[r2SCAN with semicore states] reduced-density amorphous InGaZnO₄ (ρ = 5.24 g cm⁻³), O atom (bonded to 1 In, 1 Ga and 1 Zn at 1.88 to 2.05 Å), defect-free, quenched sample 8 (remark: such values missed their lab check; a learned potential made the glass): C_Q(¹⁷O) = 4.95 MHz